DFT results

Formula	Symmetry	Case	Method	Remark	Result
cleavage of the Sn–O bond by H<sub>2</sub>O<sub>2</sub> (O–O bond retained) in water for the Sn(OH)<sub>2</sub>F-OSn(OH)<sub>3</sub> cluster model of SnO<sub>2</sub>	-	extra explicit waters: 3, etchant: 1 M, path: new group binds to the metal first	LC-ωPBE-D3(BJ)/SMD//B3LYP-D4	this method missed its lab check; the metal has fewer neighbors than in many solids, so may react far more easily than its film; the metal may hold too few waters; ωB97M-V's barriers on metals are below measured ones; forms with a further bridge, which can be much lower, were left out	effective activation Gibbs energy at 25 °C (maximum rise above the lowest preceding minimum, reactants included) 48.3 kJ mol⁻¹; common logarithm of the transition-state theory (TST) rate per bond per second in 1 molar etchant at 25 °C 4.3
wurtzite AlN	P6<sub>3</sub>mc	B-for-Al substitution adjacent to a vacancy on the N sublattice, charge +2, spin 1/2, about Cs symmetry, nucleus: B with 3 N at 1.52 to 1.53 Å, part of the defect, 3.68 Å from the atom with the most spin	r2SCAN on HSE06 geometries	in a test radical the isotropic part was over 25% off the all-electron value	¹¹B isotropic HFCC 0.13 MHz; b(¹¹B) (A∥ = a + 2b) 0.71 MHz
hafnon (HfSiO<sub>4</sub>)	-	N interstitial migration, path: the lowest for long-range travel, charge +3	DFT-HSE06	not checked against measurements	activation energy for migration 2.61 eV; pressure derivative of the migration barrier, dE_m/dP 2.1 Å³; strain derivative of the migration barrier for biaxial strain in the (001) plane (tensile positive) 13 meV/%; minimum strain derivative of the migration barrier over orientations, uniaxial stress along [100] (tensile strain positive) -28 meV/%; largest (most positive) strain coefficient of the migration energy among orientations, under uniaxial tension along [100] 41 meV/%
MoSi2	I4/mmm	cleavage through a sheet of interstitial H in the (001) plane, C11b structure, 2.44 H per nm² or 1 per 4 primitive cells of the plane, neutral cell, cut between atomic planes 1.33 Å apart, with Si outermost on both sides	DFT-r2SCAN	not checked against measurements	change in relaxed cleavage energy per hydrogen atom (energy of segregation from the crystal to the cleaved surface, negative means embrittlement) -1.89 eV; relaxed (W<sub>sep</sub> − W<sub>sep</sub>,pure)/W<sub>sep</sub>,pure -15.0 %; Griffith work of fracture after relaxation (both fracture surfaces together) 4.19 J/m²
sphalerite-type AlN with Li and Hf occupying 4.17% and 8.33% of the cation sublattice, respectively	-	0 GPa, Al<sub>42</sub>Hf<sub>4</sub>Li<sub>2</sub>N<sub>48</sub> quasirandom supercell, single configuration	r2SCAN+rVV10	not checked against measurements	unit-cell dimension a 4.423 Å
amorphous In-Ga-Zn-O (In:Ga:Zn = 5:1:6)	-	O atom (bonded to 1 Ga and 2 Zn at 1.84 to 2.03 Å), pristine, quenched model 7	DFT-r2SCAN	such values missed their lab check; a learned potential made the glass	¹⁷O C_Q 2.45 MHz; quadrupolar asymmetry 0.52
(010) β-Ga<sub>2</sub>O<sub>3</sub> hydroxylated to 5.8 bridging and 5.8 terminal OH/nm²	-	F atom (in C2F3O2; bonded to C; one of 3 alike) of the adsorbed product of the step OH* + CF3COOH → O2CCF3* + H2O, surface coverage 0.73 nm⁻²	PBEsol ΔSCF on r2SCAN+rVV10 geometries	not checked against measurements; the product may have lower forms	F 1s binding energy shift relative to F bonded to C in gas-phase CF<sub>3</sub>COOH -1.27 eV
dissociation of adsorbed CH<sub>3</sub>N(CH<sub>3</sub>)CH<sub>2</sub>CH into CH<sub>3</sub>N(CH<sub>3</sub>)CHCH* and H* on Al-terminated NiAl(100)	-	-	r2SCAN+rVV10//rev-vdW-DF2	the same calculation in rev-vdW-DF2 missed its lab check	intrinsic activation energy of the surface step, from the adsorbed reactant 0.91 eV
cubic Al3 In1 P4	P-43m	I-for-P substitution, ordered alloy, at the chemical-potential limit that minimizes the defect formation energy, μ_I = -1.06 eV and μ_P = -0.73 eV referenced to the elements	r2SCAN with HSE06 band edges	not converged with the cell's size; not checked against measurements	ΔE<sub>f</sub>(q = +2) with the Fermi energy at the VBM -0.16 eV; ΔE<sub>f</sub>(q = +1) with the Fermi energy at the VBM 1.88 eV; ΔE<sub>f</sub>(q = 0) with the Fermi energy at the VBM 3.80 eV; formation energy for E<sub>F</sub> in the middle of the band gap 2.24 eV
polar o-phase (Pca21) Hf<sub>0.5</sub>Zr<sub>0.5</sub>O<sub>2</sub> (111) layer between two grounded Pt (111) contacts	-	6 cation planes thick, ordered alloy, fcc Pt strained to fit the film, abrupt single-domain model, polarization counted from cubic fluorite, with Nb in place of all the outermost cations and 1/2 O added for each outermost cation at its top interface, polarized away from the top interface, at the interface that the polarization points away from	r2SCAN+rVV10	not checked against measurements; an electrode reconstructed; the film reconstructed here	vertical distance between the outermost film cations and the electrode's surface plane 3.66 Å; first-layer buckling of the electrode 0.20 Å; net charge of the nearer electrode half by Bader partitioning, normalised to interface area 1.52 e/nm²; ⟨q<sub>Bader</sub>⟩ of the film's outermost O atoms -1.05 e; maximum height of the film's O atoms above its outermost cation plane 1.73 Å
diamond-cubic Ge	Fd-3m	In on Ge's site next to a vacancy of Ge, at the measured lattice, charge 0, spin 1/2, about C2h symmetry, nucleus: Ge with 4 Ge at 2.45 to 2.48 Å, 4.16 Å from the atom with the most spin, mean of 2 alike	PBEsol on HSE06 geometries	probably depends on the cell's size; sensitive to the k-mesh	Voronoi atomic spin population ρ 0.013 electrons
aminated monoclinic HfO2(001), with 3.8 bridging NH2 and 3.8 bridging OH per nm²	-	O atom (bonded to 2 O) of intact adsorbed O3, coverage 0.95 per nm²	r2SCAN ΔSCF on r2SCAN+rVV10 geometries	not checked against measurements; the surface is metastable, as it has a lower form; at best metastable, as a reacted form is lower; a bond of the surface opens; less sure, as electrons probably drifted into a level that the hole pulls down	O 1s CLS vs. O bonded to 2 O in gas-phase O<sub>3</sub> -8.59 eV; screening (final-state) part of the O 1s binding-energy shift vs. O bonded to 2 O in O<sub>3</sub>(g) -2.67 eV
Pt diffusion in bulk Ir	-	-	DFT-r2SCAN	this method missed its lab check	vacancy-mediated migration barrier of substitutional Pt on Ir sites, as an Pt–vacancy pair 2.66 eV
SiO<sub>2</sub> on the {0001} faces of 4H-SiC	-	O vacancy with added F (charge -1; 0.8 Å into the amorphous SiO2 from the interface at the Si face (0001) of 4H-SiC; nearest its centre are F at 1.0 Å, Si at 1.6 Å and Si at 1.9 Å) in a stack	PBEsol on HSE06 geometries	atoms' shifts narrowly missed their lab check; one small model of the interface; the passivant doesn't stay bonded at the defect	initial-state Si 2p XPS shift produced by the defect at a single atomic site 1.6 Å from its center -0.49 eV; initial-state Si 2p XPS shift produced by the defect at a single atomic site 1.9 Å from its center -0.45 eV; initial-state O 1s XPS shift produced by the defect at a single atomic site 2.3 Å from its center -0.58 eV; initial-state C 1s XPS shift produced by the defect at a single atomic site 2.4 Å from its center -0.73 eV; initial-state Si 2p XPS shift produced by the defect at a single atomic site 2.5 Å from its center -0.43 eV; initial-state C 1s XPS shift produced by the defect at a single atomic site 2.7 Å from its center -0.36 eV
polar orthorhombic (Pca21) HfO<sub>2</sub> with Er on 6.25% of the cation sites and compensating vacancies on 1.56% of the O sites	-	biaxially strained (+2%) (001) film, single Hf<sub>30</sub>Er<sub>2</sub>O<sub>63</sub> SQS, coherent polarization reversal, O-crossing path through Pbcm (cation planes traversed)	r2SCAN+rVV10	-	average displacement of the anions with respect to the cations 0.729 Å; effective anion charge averaged over the switching path -2.09 e
amorphous Ga-Zn oxide (Ga:Zn = 1:1)	-	Ga atom (bonded to 4 O; 3.19 Å from the defect) at an O vacancy (charge +2; the missing O was bonded to 2 Ga and 1 Zn; nearest metals Ga at 2.0 Å, Ga at 2.1 Å, Zn at 2.1 Å, Ga at 2.2 Å and Ga at 3.2 Å)	HSE06 on r2SCAN geometries	such values missed their lab check; a learned potential made the glass; includes a lasting rearrangement of the glass	NQCC C_Q for Ga-71 21.3 MHz